Relaxed structures from a DFT study of these cases:
- an O vacancy with added Cl near the interface of amorphous HfO2 on amorphous Al2O3
- an O vacancy near the interface of amorphous HfO2 on amorphous Al2O3

They can include metastable forms and reference structures, such as a clean host or a free molecule. Learned potentials proposed many of the starting structures, and made any amorphous part.

A periodic cell (Al52ClHf40O157, charge +3), relaxed in r2SCAN:
250
Lattice="11 0 0 0 11 0 0 0 23.3476" pbc="T T T"
Al 3.322 7.154 0.036
O 0.758 4.49 0.145
Hf 0.074 6.527 0.244
Hf 1.209 9.462 0.327
Hf 4.698 2.265 0.449
O 9.675 3.082 0.515
O 3.778 5.442 0.549
O 2.452 0.129 0.591
O 7.103 7.228 0.663
Hf 8.179 1.835 0.81
Hf 4.509 9.992 1.024
O 10.072 8.211 1.144
Hf 8.078 8.913 1.067
O 1.79 7.591 1.198
O 4.412 7.832 1.364
O 8.59 10.966 1.48
O 7.51 4.956 1.584
O 0.959 1.882 1.674
Hf 5.412 5.793 1.798
O 6.327 9.793 1.791
O 4.445 1.104 2.035
O 5.093 3.73 1.954
O 10.217 5.626 2.032
Hf 0.051 3.711 2.101
O 0.933 9.817 2.365
O 7.115 1.772 2.679
Hf 2.336 0.676 2.751
O 3.508 9.901 2.837
O 1.72 4.35 2.861
Hf 2.931 7.967 3.088
Hf 10.708 8.276 3.116
O 8.458 9.007 3.151
Hf 8.471 5.254 3.316
Hf 7.396 10.861 3.313
O 3.981 6.288 3.357
O 9.548 3.459 3.526
O 6.623 6.449 3.489
O 1.237 7.112 3.632
Hf 5.276 2.59 3.657
O 3.435 1.825 4.103
O 9.446 6.96 4.175
O 7.083 3.982 4.348
O 1.228 0.817 4.423
Hf 2.569 5.081 4.409
O 8.93 0.496 4.497
O 4.487 4.207 4.542
Hf 7.476 7.944 4.704
O 6.342 9.74 4.696
Hf 8.376 2.466 5.003
O 10.802 9.101 4.955
O 6.42 1.588 5.218
O 3.158 8.212 5.27
Hf 10.74 0.06 5.452
O 1.823 3.513 5.473
Hf 5.763 5.548 5.459
O 7.802 6.056 5.699
O 5.752 7.564 5.833
O 1.339 6.07 5.873
Hf 2.575 1.626 6.028
Hf 4.69 9.33 6.002
O 4.132 0.253 6.069
O 10.255 2.011 6.121
Hf 10.423 7.227 6.103
O 10.096 5.135 6.167
O 8.584 8.618 6.222
O 3.9 5.618 6.592
O 1.39 0.035 6.829
O 4.247 2.783 6.796
O 8.172 3.161 6.883
Hf 0.755 4.257 6.988
Hf 2.619 7.155 7.121
Hf 5.609 1.303 7.214
O 0.839 8.218 7.308
O 6.313 4.987 7.375
Hf 8.399 5.09 7.406
O 9.881 10.634 7.418
O 7.681 0.845 7.628
Hf 7.907 9.856 7.597
O 5.858 10.121 7.628
O 1.653 2.525 7.81
O 9.5 6.927 7.91
O 3.67 8.761 7.866
Hf 9.453 1.769 8.016
Hf 4.619 4.243 8.167
O 10.213 3.797 8.345
O 1.682 5.554 8.317
Hf 0.653 9.98 8.369
O 3.885 0.89 8.656
O 5.844 2.651 8.848
O 0.017 0.866 9.36
O 4.198 5.961 9.429
O 8.391 9.286 9.395
Hf 4.277 10.058 9.42
O 8.419 5.391 9.533
Hf 2.194 1.751 9.615
O 3.355 3.541 9.655
O 2.114 10.424 9.739
O 8.927 2.25 9.94
Hf 9.462 7.428 9.871
O 0.037 8.686 9.937
O 5.755 8.561 10.026
Hf 2.339 5.316 10.194
Hf 9.827 4.058 10.288
O 5.889 0.101 10.371
O 0.973 3.792 10.473
O 2.299 7.34 10.465
Cl 6.846 4.675 10.691
Hf 5.472 2.065 10.782
Hf 4.426 7.374 10.908
O 10.493 6.014 10.963
Hf 7.226 9.687 11.075
O 3.65 1.505 11.249
Hf 10.17 0.965 11.296
O 3.661 9.243 11.285
O 8.263 7.795 11.442
Hf 1.531 9.048 11.431
O 5.321 4.101 11.516
O 1.228 1.519 11.642
O 8.274 0.314 11.739
O 10.156 2.969 12.023
O 10.92 10.196 12.082
Al 0.926 3.279 12.215
O 3.375 5.818 12.224
O 5.809 6.77 12.311
O 6.418 1.966 12.632
Al 10.664 6.219 12.716
Al 2.707 1.233 12.76
Al 5.084 5.258 12.882
O 0.93 7.511 12.882
Al 7.4 7.321 12.959
O 6.936 9.144 13.012
O 0.778 4.886 13.076
O 2.076 10.435 13.221
Al 8.052 1.334 13.298
O 8.926 6.024 13.335
O 2.272 2.957 13.372
O 9.838 0.879 13.592
Al 2.407 6.672 13.569
O 4.181 0.651 13.682
O 6.498 4.548 13.908
Al 0.28 10.718 13.863
O 3.447 8.107 13.979
Al 5.6 1.526 14.168
O 8.586 2.855 14.217
Al 8.226 4.563 14.197
Al 3.549 9.988 14.266
O 4.489 5.684 14.544
O 7.009 0.479 14.553
Al 1.561 4.099 14.711
Al 6.816 9.715 14.681
O 6.777 7.287 14.757
O 0.862 1.217 14.88
Al 10.203 2.168 14.892
Al 4.853 7.491 14.994
O 2.007 5.839 15.101
O 5.134 9.428 15.208
O 10.747 9.676 15.188
O 10.823 3.859 15.296
Al 5.469 4.47 15.363
O 5.261 2.687 15.515
O 8.167 9.201 15.7
O 3.069 10.781 15.801
O 8.39 5.195 15.873
O 2.4 3.18 16.009
Al 8.162 7.369 15.976
Al 2.183 1.325 16.055
O 9.956 7.087 16.123
O 9.614 1.25 16.287
Al 9.292 10.44 16.391
Al 10.253 5.204 16.451
Al 0.046 8.472 16.471
O 4.261 7.245 16.651
Al 2.327 6.272 16.841
O 5.881 4.887 17.018
O 1.611 7.931 17.142
Al 4.285 10.275 17.065
Al 5.549 2.287 17.298
O 0.734 5.524 17.354
O 5.375 0.602 17.526
O 7.263 2.852 17.451
Al 7.665 4.69 17.46
O 7.338 7.112 17.532
Al 8.563 1.683 17.612
O 10.351 9.693 17.623
O 8.039 0.013 17.659
O 2.539 1.52 17.755
Al 2.558 3.357 17.805
Al 5.57 7.54 17.816
O 3.2 5.134 17.93
O 9.581 4.405 17.959
O 5.487 9.251 17.959
O 2.926 10.053 18.238
O 4.425 3.116 18.47
Al 4.892 4.931 18.549
Al 6.756 10.317 18.636
Al 2.083 8.638 18.709
O 1.162 3.515 18.932
Al 0.19 5.032 19.031
O 9.186 2.069 19.185
O 7.642 5.142 19.188
O 5.293 6.556 19.216
Al 10.677 10.365 19.239
Al 2.67 0.494 19.286
Al 7.99 7.016 19.325
O 0.839 0.631 19.534
O 9.707 6.945 19.53
O 7.566 8.899 19.476
Al 8.839 3.848 19.657
O 0.668 8.993 19.701
O 1.115 6.259 19.972
O 3.055 7.911 19.958
O 6.694 0.442 20.117
Al 0.968 2.293 20.2
O 2.724 1.981 20.318
O 5.351 4.419 20.324
Al 3.959 3.185 20.447
O 9.446 10.765 20.406
Al 0.002 7.561 20.479
Al 8.273 1.263 20.55
O 10.308 4.243 20.561
O 3.778 10.644 20.556
Al 2.689 6.305 20.799
O 7.855 3.033 20.91
Al 5.731 6.101 21.019
O 7.255 7.026 21.049
O 2.973 4.524 21.144
Al 7.238 8.778 21.195
Al 3.978 8.888 21.156
Al 5.285 0.298 21.285
O 5.061 2.235 21.474
O 5.652 9.388 21.573
Al 6.388 3.486 21.672
O 4.323 6.967 21.745
O 0.469 2.392 21.919
Al 9.571 10.623 22.148
O 0.111 8.091 22.194
O 8.503 1.004 22.333
Al 10.396 3.859 22.348
O 6.398 5.101 22.447
O 8.404 9.305 22.438
O 1.947 6.336 22.455
O 9.466 5.547 22.727
O 3.12 8.965 22.798
Al 2.518 4.548 22.924
O 0.118 10.95 22.895
O 5.175 0.374 23.07
Al 1.349 1.516 23.281
O 6.629 2.715 23.328
O 2.824 2.777 23.257
Al 7.801 5.735 23.323

A periodic cell (Al52ClHf40O157, charge +2, net moment 1 μB), relaxed in r2SCAN:
250
Lattice="11 0 0 0 11 0 0 0 23.3476" pbc="T T T"
Al 3.321 7.159 0.038
O 0.756 4.517 0.136
Hf 0.065 6.562 0.201
Hf 1.181 9.502 0.362
O 2.423 0.17 0.541
Hf 4.698 2.309 0.454
O 9.677 3.104 0.525
O 3.77 5.45 0.546
O 7.101 7.252 0.646
Hf 8.18 1.855 0.817
Hf 4.53 9.996 0.962
O 10.071 8.231 1.123
Hf 8.092 8.931 1.084
O 1.693 7.597 1.25
O 4.425 7.815 1.346
O 8.573 10.972 1.444
O 7.536 4.983 1.587
O 0.974 1.929 1.668
Hf 5.428 5.817 1.807
O 6.313 9.795 1.812
O 4.455 1.134 2.01
O 5.11 3.755 1.962
Hf 0.104 3.77 2.11
O 10.295 5.727 2.052
O 0.89 9.821 2.375
Hf 2.353 0.697 2.719
O 7.137 1.775 2.678
O 3.463 9.924 2.659
O 1.731 4.362 2.964
Hf 3.01 7.981 3.105
Hf 10.82 8.103 3.066
O 8.465 9.006 3.145
Hf 8.475 5.266 3.343
Hf 7.377 10.848 3.337
O 4.049 6.28 3.384
O 9.575 3.482 3.49
O 6.658 6.487 3.474
Hf 5.296 2.605 3.668
O 1.363 7.006 3.77
O 3.468 1.795 4.09
O 9.505 6.95 4.181
O 7.1 3.965 4.306
O 8.982 0.463 4.427
O 1.27 0.786 4.405
Hf 2.594 5.149 4.513
O 4.493 4.206 4.572
Hf 7.569 7.959 4.73
O 6.46 9.751 4.812
Hf 8.424 2.428 4.935
O 10.893 9 4.914
O 3.306 8.464 5.004
O 6.466 1.561 5.173
Hf 5.781 5.579 5.41
Hf 10.777 10.97 5.377
O 1.906 3.496 5.503
O 7.855 6.001 5.61
O 5.87 7.568 5.883
O 4.206 0.197 6.04
Hf 2.624 1.53 6.002
O 10.308 1.943 6.047
O 10.199 5.095 6.106
Hf 10.599 7.158 6.1
Hf 4.706 9.246 6.094
O 1.456 6.042 6.159
O 8.677 8.552 6.267
O 3.987 5.747 6.593
O 4.259 2.697 6.73
O 8.259 3.123 6.811
O 1.427 10.908 6.775
Hf 0.852 4.154 7.04
Hf 5.647 1.256 7.21
O 6.343 4.858 7.239
Hf 8.449 5.044 7.285
O 0.953 8.132 7.41
O 9.919 10.594 7.352
O 7.747 0.834 7.545
Hf 7.923 9.845 7.556
Hf 2.632 6.947 7.726
O 5.902 10.148 7.718
O 1.612 2.354 7.776
Hf 9.527 1.73 7.943
O 9.628 6.854 7.904
O 3.78 8.658 7.937
Hf 4.606 4.2 8.033
O 10.234 3.802 8.328
Hf 0.654 9.926 8.318
O 2.2 4.997 8.367
O 3.847 0.791 8.547
O 5.877 2.634 8.822
O 0.03 0.775 9.334
O 8.391 5.489 9.366
O 8.412 9.317 9.374
O 4.58 5.681 9.526
Hf 4.304 10.095 9.503
Hf 2.172 1.577 9.569
O 3.533 3.2 9.603
O 2.093 10.361 9.712
O 9.021 2.187 9.864
O 2.497 7.02 9.886
Hf 9.409 7.429 9.862
O 0.062 8.605 9.953
O 5.793 8.613 10.036
Hf 9.773 4.075 10.261
O 5.85 0.164 10.42
Hf 2.779 4.931 10.449
O 1.045 3.872 10.53
Hf 5.27 2.262 10.766
Hf 4.516 7.313 10.767
O 10.322 5.998 10.996
Cl 7.367 4.303 11.118
Hf 7.217 9.773 11.06
Hf 10.144 0.995 11.25
O 3.588 1.211 11.18
O 3.536 9.047 11.238
O 8.245 7.862 11.445
Hf 1.436 9.049 11.421
O 1.184 1.522 11.607
O 8.252 0.375 11.739
O 4.468 3.94 11.772
O 10.125 2.972 11.976
O 10.9 10.203 12.072
Al 0.865 3.279 12.213
O 3.308 6.107 12.194
O 5.838 6.665 12.206
O 6.338 2.05 12.603
Al 2.666 1.224 12.717
Al 10.607 6.212 12.712
Al 5.008 5.22 12.848
O 0.913 7.508 12.786
Al 7.348 7.344 12.921
O 6.836 9.17 12.98
O 0.702 4.879 13.102
O 2.031 10.462 13.222
Al 7.998 1.416 13.251
O 2.178 2.931 13.378
O 8.882 6.104 13.386
O 9.808 0.92 13.573
Al 2.394 6.781 13.597
O 4.127 0.698 13.693
O 6.418 4.561 13.917
Al 0.238 10.762 13.865
Al 5.54 1.604 14.132
O 3.385 8.197 14.07
O 8.556 2.912 14.181
Al 8.151 4.612 14.17
Al 3.503 10.048 14.289
O 6.957 0.545 14.505
O 4.414 5.742 14.506
Al 6.765 9.782 14.641
Al 1.496 4.134 14.695
O 6.707 7.314 14.73
O 0.797 1.234 14.921
Al 10.152 2.199 14.883
Al 4.816 7.541 15.005
O 1.938 5.895 15.089
O 5.107 9.496 15.241
O 10.705 9.688 15.167
O 10.776 3.878 15.321
Al 5.377 4.517 15.353
O 5.191 2.728 15.515
O 8.116 9.236 15.651
O 3.026 10.831 15.815
O 8.336 5.226 15.862
Al 8.11 7.396 15.938
Al 2.144 1.376 16.05
O 2.358 3.235 16.002
O 9.905 7.121 16.125
O 9.53 1.275 16.259
Al 10.2 5.233 16.446
Al 9.236 10.466 16.367
Al 10.998 8.504 16.468
O 4.235 7.281 16.657
Al 2.266 6.306 16.834
O 5.828 4.927 17.004
O 1.57 7.969 17.136
Al 4.267 10.31 17.05
Al 5.494 2.324 17.285
O 7.209 2.881 17.441
Al 7.613 4.713 17.441
O 0.681 5.563 17.355
O 5.331 0.645 17.538
O 7.303 7.161 17.513
O 7.985 0.027 17.643
Al 8.499 1.701 17.597
O 10.304 9.738 17.606
O 2.502 1.568 17.75
Al 2.516 3.402 17.799
Al 5.542 7.579 17.815
O 9.537 4.426 17.949
O 3.156 5.18 17.921
O 5.449 9.288 17.977
O 2.903 10.09 18.232
O 4.381 3.163 18.464
Al 4.851 4.975 18.542
Al 6.726 10.337 18.646
Al 2.059 8.676 18.698
O 1.127 3.556 18.931
Al 0.143 5.069 19.034
O 9.146 2.084 19.161
O 7.604 5.174 19.166
O 5.262 6.593 19.212
Al 10.645 10.405 19.223
Al 2.647 0.53 19.276
Al 7.962 7.044 19.309
O 0.814 0.664 19.525
O 9.684 6.955 19.505
O 7.538 8.923 19.483
Al 8.803 3.87 19.635
O 0.63 9.023 19.668
O 1.083 6.284 19.978
O 3.018 7.947 19.959
O 6.669 0.461 20.118
Al 0.945 2.327 20.194
O 2.701 2.013 20.309
O 5.323 4.454 20.317
Al 3.936 3.219 20.44
O 9.421 10.79 20.399
Al 8.249 1.287 20.544
Al 10.97 7.596 20.456
O 10.268 4.256 20.554
O 3.751 10.67 20.56
Al 2.662 6.338 20.796
O 7.817 3.055 20.879
Al 5.713 6.124 21.014
O 7.236 7.046 21.035
O 2.944 4.557 21.132
Al 7.21 8.796 21.207
Al 3.945 8.912 21.162
Al 5.259 0.336 21.279
O 5.041 2.268 21.458
O 5.619 9.407 21.592
Al 6.371 3.51 21.669
O 4.302 6.989 21.733
O 0.454 2.419 21.912
Al 9.541 10.647 22.148
O 0.082 8.117 22.162
O 8.493 1.044 22.319
Al 10.375 3.876 22.354
O 6.386 5.125 22.441
O 8.379 9.328 22.433
O 1.943 6.375 22.459
O 9.45 5.553 22.724
O 3.095 8.962 22.816
Al 2.512 4.571 22.918
O 0.086 10.968 22.896
O 5.185 0.422 23.054
O 2.821 2.807 23.241
Al 1.338 1.549 23.271
O 6.631 2.741 23.319
Al 7.792 5.753 23.326

A periodic cell (Al52ClHf40O157, charge +3), relaxed in HSE06:
250
Lattice="11 0 0 0 11 0 0 0 23.3476" pbc="T T T"
Al 3.314 7.16 0.027
O 0.749 4.497 0.143
Hf 0.06 6.53 0.247
Hf 1.199 9.472 0.31
Hf 4.687 2.267 0.434
O 9.666 3.076 0.509
O 3.775 5.449 0.535
O 2.436 0.139 0.572
O 7.101 7.228 0.65
Hf 8.164 1.835 0.79
Hf 8.06 8.916 1.044
Hf 4.498 9.998 1.015
O 10.051 8.206 1.137
O 1.78 7.606 1.184
O 4.401 7.834 1.357
O 8.575 10.97 1.465
O 7.482 4.962 1.579
O 0.958 1.891 1.667
Hf 5.39 5.793 1.801
O 6.318 9.799 1.778
O 5.074 3.726 1.949
O 4.422 1.101 2.015
O 10.191 5.609 2.015
Hf 0.039 3.715 2.095
O 0.904 9.848 2.335
Hf 2.333 0.685 2.737
O 7.093 1.766 2.655
O 3.478 9.899 2.81
O 1.694 4.358 2.875
Hf 2.905 7.966 3.074
Hf 10.673 8.341 3.11
O 8.447 9.016 3.132
Hf 8.463 5.26 3.3
O 3.945 6.281 3.333
Hf 7.401 10.866 3.301
O 9.54 3.471 3.525
O 6.612 6.446 3.492
Hf 5.284 2.591 3.65
O 1.191 7.181 3.625
O 3.448 1.824 4.1
O 9.435 6.974 4.157
O 7.09 3.984 4.345
O 1.244 0.817 4.422
Hf 2.592 5.047 4.41
O 8.935 0.517 4.478
O 4.51 4.214 4.54
Hf 7.478 7.946 4.695
O 6.34 9.74 4.676
Hf 8.38 2.477 5.009
O 10.777 9.13 4.957
O 6.432 1.596 5.214
O 3.18 8.216 5.255
Hf 10.745 0.084 5.452
O 1.833 3.502 5.483
Hf 5.789 5.546 5.471
O 7.816 6.06 5.697
O 1.371 6.06 5.848
O 5.767 7.566 5.831
Hf 2.589 1.623 6.026
Hf 4.71 9.332 5.996
O 4.146 0.256 6.088
O 10.254 2.012 6.118
Hf 10.43 7.245 6.085
O 10.125 5.162 6.189
O 8.575 8.636 6.206
O 3.927 5.619 6.6
O 1.389 0.045 6.827
O 4.265 2.782 6.804
O 8.197 3.176 6.888
Hf 0.779 4.264 6.995
Hf 2.633 7.162 7.084
Hf 5.622 1.305 7.219
O 0.855 8.22 7.286
O 6.335 4.988 7.382
Hf 8.425 5.108 7.417
O 9.888 10.641 7.417
O 7.693 0.848 7.629
Hf 7.924 9.86 7.598
O 5.876 10.121 7.621
O 1.676 2.525 7.814
O 9.501 6.97 7.888
O 3.688 8.754 7.853
Hf 9.464 1.779 8.018
Hf 4.64 4.246 8.173
O 10.242 3.793 8.344
O 1.717 5.561 8.309
Hf 0.656 9.98 8.366
O 3.921 0.898 8.691
O 5.86 2.658 8.855
O 0.026 0.86 9.362
O 8.399 9.276 9.395
Hf 4.286 10.045 9.412
O 8.473 5.402 9.524
O 4.225 5.952 9.458
Hf 2.205 1.75 9.622
O 3.381 3.537 9.661
O 2.125 10.422 9.722
O 8.957 2.257 9.943
Hf 9.465 7.41 9.864
O 0.053 8.68 9.929
O 5.756 8.564 10.038
Hf 2.364 5.314 10.191
Hf 9.85 4.069 10.284
O 5.894 0.091 10.377
O 0.999 3.796 10.48
O 2.316 7.326 10.492
Cl 6.824 4.658 10.729
Hf 5.459 2.035 10.769
Hf 4.431 7.375 10.925
O 10.511 6.016 10.97
Hf 7.242 9.678 11.074
Hf 10.178 0.975 11.301
O 3.64 1.511 11.266
O 3.658 9.243 11.272
O 8.274 7.792 11.439
Hf 1.532 9.043 11.428
O 5.376 4.117 11.51
O 1.229 1.52 11.642
O 8.278 0.32 11.731
O 10.17 2.98 12.021
O 10.929 10.199 12.084
Al 0.933 3.282 12.219
O 3.398 5.804 12.231
O 5.825 6.772 12.315
O 6.403 1.961 12.626
Al 10.676 6.215 12.718
Al 2.698 1.23 12.772
Al 5.1 5.27 12.895
O 0.938 7.506 12.885
Al 7.419 7.32 12.96
O 6.965 9.139 13.009
O 0.794 4.89 13.081
O 2.077 10.435 13.23
Al 8.045 1.333 13.288
O 8.938 6.021 13.338
O 2.258 2.947 13.386
O 9.839 0.884 13.583
Al 2.411 6.658 13.568
O 4.172 0.655 13.692
O 6.505 4.55 13.911
Al 0.277 10.717 13.864
O 3.447 8.098 13.969
Al 5.597 1.522 14.165
O 8.584 2.854 14.201
Al 8.233 4.563 14.198
Al 3.551 9.988 14.271
O 7.005 0.474 14.537
O 4.499 5.686 14.547
Al 1.552 4.094 14.717
Al 6.818 9.708 14.671
O 6.788 7.291 14.753
O 0.852 1.21 14.887
Al 10.195 2.167 14.883
Al 4.854 7.497 14.988
O 2.013 5.83 15.103
O 5.136 9.419 15.175
O 10.736 9.678 15.188
O 10.811 3.86 15.291
Al 5.477 4.471 15.364
O 5.265 2.688 15.51
O 8.161 9.206 15.703
O 3.073 10.782 15.806
O 8.388 5.189 15.874
O 2.387 3.172 16.013
Al 8.157 7.379 15.979
Al 2.175 1.324 16.055
O 9.944 7.092 16.128
O 9.597 1.254 16.277
Al 9.286 10.446 16.387
Al 10.241 5.205 16.452
Al 0.033 8.477 16.473
O 4.264 7.248 16.643
Al 2.312 6.271 16.838
O 5.875 4.882 17.018
O 1.598 7.932 17.143
Al 4.266 10.297 17.087
Al 5.544 2.298 17.295
O 7.257 2.858 17.448
O 0.721 5.526 17.351
O 5.368 0.615 17.532
Al 7.658 4.695 17.461
O 7.328 7.11 17.527
Al 8.552 1.688 17.604
O 10.349 9.708 17.618
O 8.03 0.02 17.65
O 2.529 1.517 17.754
Al 2.551 3.355 17.805
Al 5.564 7.548 17.808
O 3.188 5.135 17.92
O 5.475 9.262 17.944
O 9.575 4.41 17.96
O 2.905 10.057 18.244
O 4.412 3.123 18.46
Al 4.877 4.939 18.538
Al 6.746 10.326 18.623
Al 2.064 8.64 18.71
O 1.154 3.519 18.927
Al 0.181 5.034 19.029
O 9.175 2.07 19.174
O 7.636 5.145 19.185
O 5.278 6.561 19.203
Al 10.669 10.375 19.235
Al 2.653 0.501 19.29
Al 7.98 7.017 19.32
O 0.828 0.639 19.54
O 9.694 6.948 19.535
O 7.551 8.904 19.455
Al 8.832 3.847 19.649
O 0.648 8.995 19.697
O 1.103 6.264 19.969
O 3.035 7.919 19.96
O 6.682 0.44 20.109
Al 0.959 2.305 20.199
O 2.714 1.992 20.308
O 5.334 4.426 20.311
Al 3.945 3.197 20.442
O 9.433 10.771 20.394
Al 8.259 1.265 20.534
Al 10.989 7.563 20.477
O 10.3 4.234 20.557
O 3.763 10.651 20.551
Al 2.677 6.314 20.8
O 7.838 3.029 20.889
Al 5.721 6.107 21.005
O 7.235 7.042 21.028
O 2.962 4.535 21.139
Al 3.965 8.895 21.15
Al 7.223 8.791 21.171
Al 5.271 0.3 21.273
O 5.047 2.244 21.465
O 5.638 9.396 21.552
Al 6.379 3.491 21.654
O 4.31 6.973 21.732
O 0.467 2.4 21.918
Al 9.556 10.631 22.134
O 0.1 8.088 22.191
O 8.492 1.011 22.316
Al 10.39 3.863 22.348
O 6.404 5.105 22.418
O 8.384 9.316 22.419
O 1.937 6.34 22.454
O 9.456 5.543 22.724
O 3.116 8.972 22.793
Al 2.509 4.558 22.916
O 0.102 10.95 22.878
O 5.161 0.378 23.055
O 2.817 2.789 23.248
Al 1.342 1.53 23.277
O 6.615 2.721 23.311
Al 7.791 5.729 23.321
